orthorhombic Ca$_3$YSe$_4$ in Cmmm was studied in r2SCAN+rVV10, where its nearest-neighbour bond length d(Y–Se) equals 2.89 Å and its nearest-neighbour bond length d(Ca–Se) equals 2.92 Å.
Within r2SCAN, monoclinic Sc$_3$CuSi$_3$ in C2/m is found to have a volume of 17.0 Å³ per atom.
beta-Rb2CO3 in Pnma was studied in r2SCAN, where its average atomic basin volume of rubidium from Bader analysis equals 26.3 Å³, its average atomic basin volume of carbon from Bader analysis equals 3.6 Å³ and its average atomic basin volume of oxygen from Bader analysis equals 17.7 Å³.
Within HSE06, monoclinic C$_4$H$_4$N$_6$O$_2$ in P2$_1$/c is found to have a calculated energy band gap of 2.74 eV.
Cs2Th2S5 in Cmce was studied in r2SCAN+rVV10, where its Cs 5p orbital occupancy per atom equals 6.0, its cesium 5p band centre (filled states only, valence band top at zero) equals -8.01 eV, its Th 6d orbital occupancy per atom equals 2.2, its Th 5f orbital occupancy per atom equals 0.6, its thorium 5f band centre (filled states only, valence band top at zero) equals -1.50 eV and its S 3p orbital occupancy per atom equals 4.7.
monoclinic Rh$_2$ZrTe$_3$ in P2$_1$/m was studied in HSE06, where its calculated energy band gap equals 0.00 eV.
Within r2SCAN, hexagonal CaGaGe in P6$_3$/mmc is found to have an interband ε$_2$ at 3 eV of 20 and an interband ε$_2$ at 5 eV of 7.2.
Within r2SCAN, orthorhombic Au$_2$AgSb in Pmmm is found to have an incompressibility of 98 GPa.
Within r2SCAN+rVV10, triclinic TeSO$_5$ in P$\bar{1}$ is found to have an average atomic basin volume of tellurium from Bader analysis of 15.5 Å³, an average atomic basin volume of sulfur from Bader analysis of 3.5 Å³ and an average atomic basin volume of oxygen from Bader analysis of 14.8 Å³.
monoclinic CsKAuF$_6$ in Cm was studied in r2SCAN shifted to the HSE06 gap, where its calculated onset energy in excess of the band gap E$_g$ equals 0.03 eV, its photon energy hν at the 10 per micron onset of direct absorption equals 4.62 eV, its 589 nm absorption coefficient due to k-conserving transitions equals 0.00 per μm and its η$_{max}$ of an ideal 0.5 μm thick solar cell (direct transitions only) equals 5.0 %.
hexagonal Zr$_3$PtAu$_2$Al$_3$ in P$\bar{6}$2m was studied in r2SCAN, where its Al 3p orbital occupancy per atom equals 2.5 and its barycentre of the filled part of the Al 3p band referenced to the Fermi energy equals -3.34 eV.
orthorhombic Nb$_3$VMo$_4$ in Pmmm was studied in r2SCAN, where its incompressibility equals 227 GPa.